Simulation summary

When the reaction O-H* + GaCl3 → O-GaCl2* + HCl at a full inhibitor layer of (dimethylamino)trimethylsilane (bound by SiMe3(NMe2) + H* → SiC3H9* + C2H7N; 2.8 per nm²) on amorphous SiO2 with 4.1 OH per nm² (1.45 nm² cell, gas at 10 Pa) is calculated with transition-state theory on r2SCAN+rVV10 (remark: not checked against measurements; includes a rearrangement of the surface; one patch of a glass that a learned potential made; the slab has a lower form; with estimated vibrations), the activation energy of the reaction from the adsorbed state, from the local Arrhenius slope at 250 °C is 0.79 eV, the log10(ν / s⁻¹) of the reaction out of the adsorbed state at 250 °C is 13.1, the log10 k_fwd (k_fwd in s⁻¹, adsorbed reactant) at 250 °C is 5.5, the log10 of the rate constant of the reverse reaction in s⁻¹ at 250 °C is 11.2 and the log10 of the reaction probability at 250 °C is -5.8.

When bis(hexafluoroacetylacetonato)copper adsorbed on a full inhibitor layer of aniline (bound by aniline → C6H6N* + ½ H2; 5.4 per nm²) on bare Cu(111) (1.48 nm² cell) is calculated with transition-state theory on optB88-vdW//r2SCAN+rVV10 (remark: not checked against measurements; crowded by its periodic images; with estimated vibrations), the Arrhenius Ea for molecular desorption at 250 °C is 1.32 eV, the common logarithm of k_des in s⁻¹ for the molecularly adsorbed species leaving intact at 150 °C is 3.1, the common logarithm of k_des in s⁻¹ for the molecularly adsorbed species leaving intact at 250 °C is 6.1 and the common logarithm of k_des in s⁻¹ for the molecularly adsorbed species leaving intact at 350 °C is 8.1.

When the reaction [C5H6O2]H* + Hf(NEtMe)4 → [C5H6O2]Hf(NEtMe)3* + HNEtMe (Hf(NEtMe)4 = tetrakis(ethylmethylamido)hafnium) at a full inhibitor layer of acetylacetone (enol) (bound by Hacac → C5H7O2* + ½ H2; 2.5 per nm²) on clean Ru(0001) surface (surface cell area 1.57 nm², p = 10 Pa) is calculated with transition-state theory on optB88-vdW//r2SCAN+rVV10 (remark: not checked against measurements; with estimated vibrations), the decadic logarithm of the rate constant for release of the gaseous product from the surface in s⁻¹ at 250 °C is 11.2.

We ran r2SCAN+rVV10 on the reaction MoO2Cl2 → MoOCl2* + O* on Mo(110), with half a layer of O in threefold hollows (2×1) (1.12 nm² cell) (remark: this method missed its lab check on barriers; a bond of the adsorbed molecule is much longer than in the gas; a higher saddle may lie on the way) and found that its ETS − EIS, with the adsorbed state as initial state (IS) is 0.35 eV.

We ran r2SCAN+rVV10 on (cyclopentadienyl)tris(dimethylamido)zirconium adsorbed on a full inhibitor layer of (dimethylamino)trimethylsilane (bound by SiMe3(NMe2) → SiC5H14N* + ½ H2; 2.0 per nm²), less one molecule per cell, on clean W(110) surface (1.48 nm² periodic slab model) (remark: not checked against measurements) and found that its adsorption energy for molecular (undissociated) adsorption, negative if favourable is -2.16 eV.

When the reaction O-H* + CoCp(CO)2 → O-Co(CO)2* + CpH (CoCp(CO)2 = dicarbonyl(cyclopentadienyl)cobalt) on TiN(111) with θ(O) = 1 at the next N sites and θ(H) = 1/3 on top of the O (0.93 nm² periodic slab model) is calculated with RPBE//r2SCAN+rVV10 (remark: r2SCAN+rVV10 missed its lab check on barriers; a structure isn't fully relaxed; an approximate top, which may be no true saddle; its electronic state is in doubt; the path was followed in a higher electronic state), the ETS − EIS, with the adsorbed state as initial state (IS) is 1.08 eV and the energy of the transition state with respect to the separated reactants is 1.22 eV.

When the reaction imidazole* → imidazole at a full inhibitor layer of imidazole (bound by imidazole + OH* → C3H3N2* + H2O; 3.3 per nm²) on a-HfO2 with an OH site density of 6.7 sites/nm² (1.19 nm² periodic slab model) is calculated with transition-state theory on r2SCAN+rVV10 (remark: this method missed its lab check on layers' densities and losses; no saddle was found; one patch of a glass that a learned potential made; the loss may only thin the layer; with estimated vibrations), the log₁₀ of the net reaction rate per surface site (s⁻¹) at 150 °C, side reactions ignored is -4.3, the log₁₀ of the net reaction rate per surface site (s⁻¹) at 250 °C, side reactions ignored is -0.1, the log₁₀ of the net reaction rate per surface site (s⁻¹) at 350 °C, side reactions ignored is 2.8 and the log₁₀ of the net reaction rate per surface site (s⁻¹) at 450 °C, side reactions ignored is 4.8.

We ran r2SCAN+rVV10 on the reaction Ru(EtCp)* + H2 → RuH(EtCp)* + H* (with that H on an atom that held the fragment) on amorphous Al2O3 with 7.2 OH per nm² after the reaction O-H* + Ru(EtCp)(dmpd) → O-Ru(EtCp)* + Hdmpd (1.11 nm² periodic slab model) (remark: one patch of a glass that a learned potential made; the slab has a lower form) and found that its dTS(H–O) of the bond formed in the reaction is 1.37 Å, its dTS(Ru–H) of the bond formed in the reaction is 1.62 Å, its interatomic H–H distance at the TS for a bond that breaks is 1.99 Å, its TS imaginary frequency (lower bound) is 1003 cm⁻¹ and its ZPE correction to ETS (reference: separated reactants) is 0.11 eV.